Calculated properties

perturbation theory (r²SCAN) run on Tl2InGaTe4 (No. 125) finished: high-frequency dielectric constant used as input to AMSET = 11.5
perturbation theory (r²SCAN) run on Nb2SiTe4 (No. 14), temperature: 600, bands: hse06, carriers: holes, doping: 19 finished: high-frequency dielectric constant used as input to AMSET = 16.8
perturbation theory (r²SCAN) run on Cu2ZnSiTe3S (No. 8) finished: high-frequency dielectric constant used as input to AMSET = 9.9
perturbation theory (r²SCAN) run on Ag2HgSiTe4 (I-4), temperature: 600, bands: hse06, carriers: holes, doping: 19 finished: high-frequency dielectric constant used as input to AMSET = 10.8
perturbation theory (r²SCAN) run on Ba3CeTe7 (No. 44), temperature: 600, bands: hse06, carriers: holes, doping: 19 finished: high-frequency dielectric constant used as input to AMSET = 10.4
perturbation theory (r²SCAN) run on RbAu (Fm-3m), temperature: 300, bands: hse06, carriers: holes, doping: 19 finished: high-frequency dielectric constant used as input to AMSET = 4.0
perturbation theory (r²SCAN) run on half-Heusler NbCoGe, temperature: 300, bands: hse06, carriers: holes, doping: 19 finished: high-frequency dielectric constant used as input to AMSET = 20.5
perturbation theory (r²SCAN) run on YPtSb (F-43m), temperature: 300, bands: hse06, carriers: holes, doping: 19 finished: high-frequency dielectric constant used as input to AMSET = 17.9
perturbation theory (r²SCAN) run on Cs2ZnO2 (No. 72), temperature: 900, bands: hse06, carriers: electrons, doping: 19 finished: high-frequency dielectric constant used as input to AMSET = 3.5
perturbation theory (r²SCAN) run on Cu3Hg2Ga3Ge4Te16 (No. 81) finished: high-frequency dielectric constant used as input to AMSET = 11.9
perturbation theory (r²SCAN) run on SiTe2 (No. 14), temperature: 900, bands: hse06, carriers: electrons, doping: 19 finished: high-frequency dielectric constant used as input to AMSET = 6.8
perturbation theory (r²SCAN) run on Cs4CdGa12Sb6P4 (I-43m), temperature: 900, bands: hse06, carriers: electrons, doping: 19 finished: high-frequency dielectric constant used as input to AMSET = 14.3
perturbation theory (r²SCAN) run on alpha-Al2O3, temperature: 300, bands: hse06, carriers: electrons, doping: 19 finished: high-frequency dielectric constant used as input to AMSET = 3.1
perturbation theory (r²SCAN) run on Sc2Se3 (No. 70), temperature: 900, bands: hse06, carriers: electrons, doping: 19 finished: high-frequency dielectric constant used as input to AMSET = 8.4
perturbation theory (r²SCAN) run on PbSn2GeTe4 (No. 8), temperature: 600, bands: hse06, carriers: electrons, doping: 19 finished: high-frequency dielectric constant used as input to AMSET = 34.4
perturbation theory (r²SCAN) run on Au3InO6 (No. 166), temperature: 900, bands: hse06, carriers: electrons, doping: 19 finished: high-frequency dielectric constant used as input to AMSET = 5.3
perturbation theory (r²SCAN) run on Sn4Se3S (Pm), temperature: 600, bands: hse06, carriers: holes, doping: 19 finished: high-frequency dielectric constant used as input to AMSET = 14.4
perturbation theory (r²SCAN) run on MgCd7Te16 (P-4) finished: high-frequency dielectric constant used as input to AMSET = 9.7
perturbation theory (r²SCAN) run on In2S3 (Fddd), temperature: 300, bands: hse06, carriers: electrons, doping: 19 finished: high-frequency dielectric constant used as input to AMSET = 7.2
perturbation theory (r²SCAN) run on CdTe2 (No. 58), temperature: 600, bands: hse06, carriers: holes, doping: 19 finished: high-frequency dielectric constant used as input to AMSET = 12.9
perturbation theory (r²SCAN) run on LiMoO2 (No. 2) finished: high-frequency dielectric constant used as input to AMSET = 9.7
perturbation theory (r²SCAN) run on WMoTe4 (No. 8), temperature: 600, bands: hse06, carriers: holes, doping: 19 finished: high-frequency dielectric constant used as input to AMSET = 13.8
perturbation theory (r²SCAN) run on Ba3CeSe7 (No. 44) finished: high-frequency dielectric constant used as input to AMSET = 7.2
perturbation theory (r²SCAN) run on Rb2InGaTe4 (No. 121), temperature: 600, bands: hse06, carriers: electrons, doping: 19 finished: high-frequency dielectric constant used as input to AMSET = 6.4